elementary step cyclo[C(CCH₃)CHCH(O)CHCH]* + O* -> cyclo[C(CCH₂)CHCH(O)CHCH]* + OH* on the Ru(10-11) surface by RPBE//rev-vdW-DF2 => activation energy relative to the separately adsorbed reactants 1.51 eV
the reaction Mo((CH3)3CN)2(N(CH3)2)2* + H* → Mo((CH3)3CN)2(N(CH3)2)* + HN(CH3)2* on Mo(110) precovered with 4.6 H per nm², 1.75 nm² cell by optB88-vdW//rev-vdW-DF2 (remark: the same calculation in rev-vdW-DF2 missed its lab check on clean surfaces' barriers; the barrier may be too low, as DFT didn't follow the whole path; DFT didn't follow the whole path) => activation energy relative to the separately adsorbed reactants 1.55 eV
reaction Rh(acac)(cod)* + O* → Rh(CH3C(O)CHC(CH2)O)(cod)* + OH* on Rh(111), acac: acetylacetonate, cod: 1,5-cyclooctadiene by r2SCAN+rVV10//rev-vdW-DF2 (remark: the same calculation in rev-vdW-DF2 missed its lab check; the slab's lower magnetic state isn't used) => activation energy relative to the separately adsorbed reactants 1.08 eV
reaction Ir(acac)* + H* → Ir* + Hacac* on Al/Ir-terminated IrAl(110), Hacac: acetylacetone (enol), acac: acetylacetonate by r2SCAN+rVV10//rev-vdW-DF2 (remark: the same calculation in rev-vdW-DF2 missed its lab check) => activation energy relative to the separately adsorbed reactants 2.01 eV
Ir(acac)3* + O* → Ir(CH₃C(O)CC(CH₃)O)(acac)2* + OH* on Ir(111), acac: acetylacetonate by RPBE//rev-vdW-DF2 (remark: the barrier may be far too high, as the path may not begin at the reactant's lowest pose) => activation energy relative to the separately adsorbed reactants 1.17 eV
reaction MoCl* + H* → Mo* + HCl* on Mo/Si-terminated tetragonal MoSi2(110) by r2SCAN+rVV10//rev-vdW-DF2 (remark: the same calculation in rev-vdW-DF2 missed its lab check; a lower minimum lies just before the saddle) => activation energy relative to the separately adsorbed reactants 2.20 eV
chlorination of Al(C₂H₅)₂* to Al(C₂H₅)₂Cl* by adsorbed scandocene chloride leaving Cp2Sc* on the Al/Sc-terminated (111) face of Al₃Sc by rev-vdW-DF2 (remark: this method missed its lab check; the path may rise further; only an estimate, as no saddle converged) => activation energy relative to the separately adsorbed reactants 0.53 eV
the reaction CH3CCH2* + O* → CH3CCH* + OH* on W(110) by rev-vdW-DF2 (remark: this method missed its lab check; a lower path, on which other bonds change too, may exist) => activation energy relative to the separately adsorbed reactants 1.32 eV
surface reaction TiBr₄(ads) + AlCl₃(ads) → AlBrCl₃(ads) + TiBr₃(ads) on Al-terminated Al₃Ti(110) by optB88-vdW//rev-vdW-DF2 (remark: the same calculation in rev-vdW-DF2 missed its lab check; the program warned about an electronic state; close to its periodic image, so may depend on the cell's size) => activation energy relative to the separately adsorbed reactants 1.00 eV
elementary step CH₃CH(CH₃)NC(CH₃)NC(CH₃)CH₃* + O* → CH₃CH(CH₃)NC(CH₃)NC(CH₂)CH₃* + OH* on Cu(111) by rev-vdW-DF2 (remark: this method missed its lab check) => activation energy relative to the separately adsorbed reactants 0.08 eV